DFT results

- Si_Ni substitutional defect at the (110) twin boundary of MnP-type NiSi, solute coverage 1.47 atoms/nm²: RPBE (remark: not checked against measurements) segregation energy from the same sort of site in bulk NiSi (negative if bound) (most stable site) -0.41 eV
- amorphous Ga-Zn mixed oxide with a molar Ga-to-Zn ratio of 5:1, Zn atom (bonded to 5 O at 2.05 to 2.11 Å), pristine structure from quench run 2: LAK on r²SCAN geometries (remark: such values missed their lab check; a learned potential made the glass) quadrupole coupling C_Q of ⁶⁷Zn 12.4 MHz
- clean W(110), reaction CH3S* → CH3* + S* at a full inhibitor layer of methanethiol (bound by MeSH → CH3S* + ½ H2; 8.1 per nm²), supercell area of 1.48 nm²: transition-state theory on optB88-vdW//r²SCAN+rVV10 (remark: r2SCAN+rVV10 missed its lab check on layers' densities and losses; a higher saddle may lie on the way; other bonds change too; the product can fall back, so it assumes a further step that takes 1 s; the products may lie far above their lowest places) log10 of the net rate per site in s⁻¹, ignoring competing reactions (150 °C) -2.9, log10 of the net rate per site in s⁻¹, ignoring competing reactions (250 °C) -2.3, log10 of the net rate per site in s⁻¹, ignoring competing reactions (350 °C) -2.0, log10 of the net rate per site in s⁻¹, ignoring competing reactions (450 °C) -1.7
- interstitial H near the interface of amorphous Al2O3 on amorphous InGa3Zn2O8, 5.7 Å into the amorphous Al2O3 from interface 2, bonded to 1 O at charge +1, bonded to 2 Al at charge -1: HISS (remark: one site in one model; one charge is only metastable; its depth differs with its charge; the same calculation in HSE06 missed its lab check) transition level above valence band of amorphous InGa3Zn2O8 (+1/-1) 4.55 eV
- gaseous TiCpBr, name: bromo(cyclopentadienyl)titanium: PBE0-D3(BJ)//ωB97X-D3(BJ) (remark: the singlet is spin-contaminated, so the true gap is probably about twice this) electronic energy of the singlet relative to the triplet 0.33 eV
- unpassivated silicon (100) in the p(2×2) tilted-dimer structure, C atom (in C5O5W; bonded to O and W; one of 5 alike) of reacted W(CO)6 (split into C5O5W (on Si) and CO (on Si)), coverage 0.85 × 10¹⁴ cm⁻²: PBEsol ΔSCF on r²SCAN+rVV10 geometries (remark: its lab check passed, but had no case like this; other products may be lower; less sure, as electrons probably drifted into a level that the hole pulls down) core-level C 1s binding energy (from the vacuum level of the adsorbate-free surface, calibrated to one measured line) 291.69 eV
- amorphous Ga-Zn mixed oxide with a molar Ga-to-Zn ratio of 1:2, O atom (of those within 4 Å) whose 1s level changes most at an O vacancy holding one H (charge -1; with two electrons trapped on metals): HSE06 on r²SCAN geometries (remark: such values missed their lab check; a learned potential made the glass; some sites may ionize in a larger cell; some sites include a lasting rearrangement of the glass; most sites are probably less stable than at charge +1) size of the quadrupole coupling C_Q of ¹⁷O (mean over 5 sites) 3.80 MHz, size of the quadrupole coupling C_Q of ¹⁷O (lowest of 5 sites) 2.65 MHz, size of the quadrupole coupling C_Q of ¹⁷O (highest of 5 sites) 5.90 MHz, scatter (1σ) of the size of the quadrupole coupling C_Q of ¹⁷O (over 5 sites) 1.37 MHz
- substitutional nitrogen impurity (N_O) in low-density (5.24 g cm⁻³) amorphous InGaZnO4, at an O position whose bonds measured 1.86 and 1.88 Å to Ga and 2.04 Å to Zn before the defect was introduced: DD-PBE0 (remark: a learned potential made the glass; not checked against measurements, and a related check on crystals missed; a single hole may be bound too weakly; one site in one model) transition level below conduction band (+1/0) 1.92 eV, transition level below conduction band (0/-1) 1.16 eV, transition level above valence band (+1/0) 1.98 eV, transition level above valence band (0/-1) 2.75 eV